Calculated properties

According to r²SCAN+U+rVV10, the (100) face of MoYO3 (Pnma) has a surface energy per unit area of 1.89 J/m^2.
At the r2SCAN level, the (11-2) face of Tl3PdSr2 (Cm) shows a surface energy per unit area of 0.61 J/m^2.